layered hexagonal (held flat) ZnO with Na on 4.17% of the cation sites and Ga on 4.17% of the cation sites, stress-free, one quasi-random Zn44Na2Ga2O48 cell by DFT-r2SCAN (remark: not checked against measurements) => energy difference from the wurtzite phase, E − E_wurtzite 106.7 meV per formula unit
Ge(001)-(2×1):Cl surface, apart from the reacting sites, reaction H2O(g) → OH* + H* (dissociative adsorption) at the two atoms of one dimer (bare Ge and bare Ge), 2.56 nm² surface cell by HSE06-D3(BJ)//r2SCAN+rVV10 with a ωB97M-V cluster correction (remark: not checked against measurements) => energy of adsorption before reaction, with negative values for bound states -1.19 eV, ΔE_rxn from the separated reactants to the product -1.40 eV
amorphous Al2O3 film on a β-Ga2O3(-201) substrate, O atom (bonded to 2 Al at 1.85 to 1.93 Å and 2 Ga at 2.09 to 2.23 Å; 2.7 Å from the defect's centre; 1.2 Å into the amorphous Al2O3 from the interface) at interstitial H (charge +1; 0.1 Å into the amorphous Al2O3 from the interface) in a stack by HSE06 ΔSCF (remark: atoms' shifts narrowly missed their lab check; one small model of the interface; the glass has partly ordered) => O 1s binding energy shift with respect to the same atom without the defect 0.69 eV
amorphous SiBCN with 8% H (modelled as Si28B24N54C8H10), reaction Si-C + CH3OH → Si-OCH3 + H-C of one molecule with one Si-C bond, at one 1.93 Å bond picked for a low transition state, with the attacked Si bonded to 3 N and 1 C, and the leaving C to 2 B and 2 Si at angles of 95°, 112° and 129° to the bond, in the product by r2SCAN+rVV10 (remark: the glass is a bond-switching model; other bonds change too) => interatomic distance from the attacked Si center to the leaving-group C 3.14 Å, interatomic distance from the attacked Si center to the O of the reacting molecule 1.64 Å, separation of the migrating hydrogen from the molecule-derived oxygen 1.68 Å, distance between the leaving-group carbon and the transferring hydrogen 1.09 Å
transition state for conversion of WCl5F and HF into WCl4F2 and HCl by homogeneous vapor-phase protonolysis, singlet pathway by ωB97X-D3(BJ) => interatomic distance R(H-Cl) of the incipient bond 1.47 Å, BO_Mayer(H–Cl) of the forming bond 0.59
BN [F-43m], Si-Si pair (Si_B–Si_B), charge +1, spin 1/2, about C2v symmetry, nucleus: N with 3 B at 1.57 Å and 1 Si at 1.73 Å, 1.73 Å from the atom with the most spin, mean of 2 alike by DFT-HSE06 => ¹⁴N isotropic hyperfine coupling constant 12.1 MHz, dipolar hyperfine coupling T of ¹⁴N (A∥ = A_iso + 2T) 0.38 MHz, ¹⁴N quadrupole coupling constant e²qQ/h -0.74 MHz, η_EFG 0.07, site spin magnetisation (Voronoi-cell integration) 0.007 electrons, net s-electron spin within the atom's projector augmented-wave sphere 0.004 electrons
unmodified TiN (100) surface, ordered monolayer of the carboxylic acid C13H23F3O2 (R-COOH → RCOO* + ½ H2, R = 12,12,12-trifluorododecyl), areal density 4.48 nm⁻², 2-molecule supercell by BEEF-vdW on rev-vdW-DF2 geometries (remark: this kind of calculation missed its lab check; such changes were mostly too negative) => ΔWF upon coating 1.73 eV
gas-phase reaction Ti(CH3O)3I + CH3OH → Ti(CH3O)4 + HI by ωB97X-D3(BJ) => newly formed Ti–O bond distance in product 1 1.80 Å, Mayer bond order of the first product's new titanium–oxygen bond 0.97, Hirshfeld atomic charge of titanium in product 1 0.67 e, H-I distance (new bond, second product) 1.61 Å, Mayer bond order of the new H-I bond in the second product 0.99
Pd [Fm-3m], Br_i migration by DFT-r2SCAN (remark: not checked against measurements; run without spin, though r2SCAN would give the crystal moments; the small cell strains the interstitial, raising its energy; the small cell strains the saddle, raising its energy; the barrier differs much at the rougher settings that chose the path) => activation barrier for 3D migration neglecting zero-point vibrational energy 0.43 eV, E_m (3D diffusion, with ZPE) 0.41 eV
Si(110), H-capped at every top Si atom, with I in place of 4.8 H per nm², 1.25 nm² surface cell by r2SCAN+rVV10 (remark: this method missed its lab check on level shifts) => E_VBM − E_vac for the upper half of the slab -5.19 eV, LUMO energy of the top half of the slab with respect to the vacuum level -4.15 eV
unpassivated diamond (100) 2×1 with symmetric dimers, C atom (bonded to 3 H and C; C-C 1.51 Å) of intact adsorbed acetylacetone (enol), surface concentration Γ = 0.99 nm⁻² by r2SCAN on r2SCAN+rVV10 geometries (remark: at best metastable, as a reacted form is lower) => ground-state partial charge on C from Bader analysis -0.02 e, Bader charge of C with the core hole (hole charge included) -1.12 e, Bader electrons gained by the adsorbate upon core-hole creation (overestimates the charge transfer) 0.30
the aqueous equilibrium [Te(HPO4)(OH)5]⁻ + H3PO4 ⇌ [TeO(H2PO4)2(OH)3]⁻ + H2O, ligand, in any protonation state: phosphate by r2SCAN-D4/SMD//B3LYP-D4 with 12 explicit outer waters (remark: not checked against measurements, and ωB97M-V/SMD's mean absolute error on binding constants is 2.5 log units; a species may have a lower form) => logarithm of the equilibrium constant (log_10 K) at 25 °C -1.2